Q: What does HSE06-D3(BJ)//r²SCAN+rVV10 give for the etch step (*O)3Si(CH3) + HF(g) + NH3(g) → (*O)2SiF(CH3) + *OH + NH3(g) (HF breaking the Si-O back bond, with NH3 as the proton's relay) on amorphous SiO2 with 4.1 Si-CH3 per nm² (at the Si that starts bonded to O at 1.62, O at 1.64, O at 1.67 and C at 1.85 Å, whose 1.62 Å bond breaks, 1.45 nm² cell) (remark: not checked against measurements; a better way to the gas may need less; may include the release of crowding strain; one patch of a glass that a learned potential made; one site of one small amorphous model)?
A: The E_des of the gaseous product is 0.52 eV.

Q: What does HSE06 hybrid DFT give for polar orthorhombic (Pca2_1) Hf0.5Zr0.5O2, Si on 6.25% of cation sites, uncompensated O vacancies on 1.56% of O sites (zero external stress, random alloy modelled by one Hf15Zr15Si2O63 SQS) (remark: not checked against measurements; the polar phase is strongly distorted)?
A: The calculated band gap (counting any defect levels) is 3.7 eV.

Task: estimate the r²SCAN+rVV10 result for scandium-doped wurtzite GaN (25% of cation sites) (zero external stress, random alloy modelled by one Ga36Sc12N48 SQS).
Answer: effective coordination number of gallium 4.0, mean bond distance of Ga to its bonded neighbours 1.955 Å, effective coordination number of scandium 4.0, mean bond distance of Sc to its bonded neighbours 2.075 Å, effective coordination number of nitrogen 3.9 and mean bond distance of N to its bonded neighbours 1.978 Å

Task: estimate the DD-r²SCAN result for Si incorporated on the Al sublattice (Si_Al) in wurtzite AlN (No. 186) (total spin moment of 1 μB in the 0 charge state and 0 μB in the -1 charge state) (remark: one charge is never the lowest (negative U)).
Answer: configuration coordinate displacement ΔQ for the 0/-1 transition 2.84 amu^½ Å and maximum atomic displacement between charge states 0 and -1 0.46 Å

Q: What does HSE06 hybrid DFT give for a Ge self-interstitial (Ge_i) in diamond-cubic Ge (No. 227) (at the measured lattice, charge +1, spin 1/2, about Cs symmetry, nucleus: Ge with 4 Ge at 2.41 to 2.45 Å, 2.41 Å from the atom with the most spin) (remark: this charge is never the stable one; the isotropic part lacks core polarization)?
A: The isotropic component of the germanium-73 hyperfine tensor is -17.1 MHz and the anisotropic ⁷³Ge hyperfine coupling constant b (A∥ = a + 2b) is -2.76 MHz.

Q: What does PBEsol on HSE06 geometries give for a Sn–F defect pair (Sn_Si–F_i) in diamond cubic Si (No. 227) (charge 0, spin 1/2, about Cs symmetry, nucleus: Si with 4 Si at 2.33 to 2.36 Å, 5.44 Å from the atom with the most spin) (remark: this charge is never the stable one; probably depends on the cell's size; the isotropic part lacks core polarization)?
A: The ²⁹Si a_iso is -28.7 MHz and the ²⁹Si anisotropic hyperfine parameter b (with A∥ = a + 2b) is -1.12 MHz.

Q: What does RPBE give for the OH/CoSi2(111) adsorption system, bare substrate with Si-Co-Si trilayer termination (adsorbed as the whole molecule, 0.91 per square nanometre)?
A: The shortest O_ads–Si_surf bond distance is 1.73 Å.

Task: estimate the HSE06 on r²SCAN geometries result for an O atom (of a hydroxyl; neighbours Ga at 1.86 Å (which has 4 O), In at 2.09 Å (6 O); H at 1.034 Å; 1.03 Å from the defect) at interstitial H (charge +1; as a hydroxyl; nearest metals Ga at 2.5 Å, Ga at 2.5 Å, In at 2.6 Å, Ga at 2.7 Å and In at 3.1 Å) in amorphous indium gallium zinc oxide with an atomic ratio of In:Ga:Zn = 2:2:1 (remark: such values missed their lab check; a learned potential made the glass).
Answer: ¹⁷O C_Q 6.09 MHz and EFG asymmetry parameter η 0.28